Crystal & Space group & Case & Functional & Remark & Result \\
\hline
ordered In0.5Ga0.5As & P3m1, no. 156 & - & r2SCAN meta-GGA & - & volume 26 Å³ per atom \\
osmium & P63/mmc, no. 194 & substitutional Pt (Pt_Os), substituted fraction x = 1/36 & PBE+rVV10L & doubtful: it includes the strain energy of another functional's geometry & substitution energy 0.3 eV \\
ordered Ge0.5Si0.5O2 & Cmmm, no. 65 & N-on-O substitution (N_O) (next to 1 Ge and 2 Si), doped with 12.5% nitrogen and biaxially strained by +2% in the (001) plane (tetragonal {001}) & HSE06@PBE & doubtful & theoretical widest gap near the Fermi level 2.467 eV \\
ordered NiGe0.5Si0.5 & P21, no. 4 & - & r2SCAN meta-GGA & - & density of states within about 0.2 eV of the Fermi level 0.332 states/eV per atom \\